With r2SCAN+U+rVV10, we obtain for Mn2MoO5 (I41/amd) a largest atomic moment of 4.20 μB, a magnetisation of 0.00 T and a lead of parallel spins over the best other order of -37.9 meV per magnetic atom.
With PBE, we obtain for CoGeLi (P4/nmm) a formation energy of -0.31 eV/atom.
With r2SCAN+rVV10, we obtain for K₂N₂Ti (Ibam) (non-spin-polarized) a formation energy of -0.90 eV/atom.
Calculations on HgI₄V₂ (Fd3̄m) with r2SCAN+U+rVV10 yield a formation energy of -0.36 eV/atom.
With PBE, we obtain for chalcopyrite BeSiN2 (I-42d) a density of 3.19 g/cm³ and a cohesive energy of 5.91 eV/atom. In experiments on BeSiN2 (wurtzite, P63mc), the density is 3.24 g/cm³ (calculated from lattice parameters, X-ray).
With PBE, we obtain for Ca₂LiSr (F4̄3m) a density of 1.77 g/cm³, an energy above competing phases of 91 meV/atom, a cohesive energy of 1.68 eV/atom and a states at Fermi level of 1.09 per eV per atom.
Calculations on Br₆MnTc (P3̄1m) with r2SCAN+U (remark: the magnetic order is undecided) yield a net magnetic moment of 0.25 μB/atom.
With r2SCAN, we obtain for BeO₃Si (R3̄m) a volume of 10.6 Å³/atom.
With r2SCAN+rVV10, we obtain for Ca₃Na₂Sb₄ (P2₁/c) a formation energy of -0.89 eV/atom.
Calculations on TaBe4C3 (R-3m) with r2SCAN+rVV10 yield a net magnetic moment of 0.00 μB/atom.
With r2SCAN, we obtain for Cr₃O₁₁Rb₄ (Cm) a net magnetic moment of 0.00 μB/atom.
Calculations on BaSrAl8Te14 (Pm) with r2SCAN+rVV10 yield a volume of 33.6 Å³/atom.
Calculations on Zr2Bi (Pmmn) with PBE yield a calculated band gap of 0.00 eV.
Calculations on Cu2MnO4 (Imma) (compare: mixture) with PBE against the same mixture yield an energy in PBE above the mixture of its competing phases of 26 meV per atom.
With r2SCAN, we obtain for O₄Rb₄Ru (C2/m) a calculated band gap of 0.73 eV.
With r2SCAN+U, we obtain for Cr₂F₆Li (Cccm) a largest atomic moment of 2.91 μB, a magnetisation of 0.00 T and a lead of parallel spins over the best other order of -71 meV per magnetic atom.
With PBE, we obtain for H₄NO₄Re (I4₁/a) a formation energy of -1.14 eV/atom. When it is measured, the formation enthalpy is -945.6 kJ/mol (298 K).
With r2SCAN+U, we obtain for MnO₃Rh (Cc) a formation energy of -1.48 eV/atom.
With r2SCAN, we obtain for Au₂Cd₂Sr (I4/mmm) a density of 9.65 g/cm³, an energy above competing phases of -50 meV/atom, a cohesive energy of 2.71 eV/atom and a states at Fermi level of 0.43 per eV per atom.
With r2SCAN+rVV10, we obtain for F₂IKRb (I4/mmm) a calculated least direct gap of 1.65 eV.
Calculations on Br₆Ca₂Zr (P2₁/m) with HSE06 yield a calculated least direct gap of 0.40 eV.
Calculations on HfI₄Li (P1̄) with r2SCAN+rVV10 yield a volume of 33.1 Å³/atom.
Calculations on K2O (I41/amd) with HSE06 yield a calculated least direct gap of 1.46 eV.
With r2SCAN, we obtain for H₂InRb (I4₁/amd) a calculated band gap of 0.82 eV.
Calculations on B₂CS (Pna2₁) with HSE06, on the structure from r2SCAN, of the electrons alone, at long wavelengths yield a refractive index in HSE06 of 2.668 and a birefringence in HSE06 of 0.084.
With PBE, we obtain for B₇H₃O₉ (R3) a formation energy of -1.85 eV/atom.
Calculations on As₂AuK₅ (P6₃/mmc) with HSE06 yield a calculated least direct gap of 1.04 eV.
Calculations on CdNi₄Zr (F4̄3m) with r2SCAN yield a density of 9.13 g/cm³, an energy above competing phases of -36 meV/atom, a cohesive energy of 4.57 eV/atom and a states at Fermi level of 0.59 per eV per atom.
Calculations on cesium bismuth molybdate (CsBiMo₂O₈) (P3̄) with r2SCAN+rVV10 yield a density of 4.61 g/cm³ and a cohesive energy of 5.21 eV/atom.
With r2SCAN, we obtain for Yb₂CH₂ (P3̄m1) a volume of 13.2 Å³/atom.
With HSE06, we obtain for BrIrTe (P2₁/m) a calculated least direct gap of 1.62 eV.
Calculations on AgInSnS4 (Imma) with r2SCAN+rVV10 yield a formation energy of -0.57 eV/atom.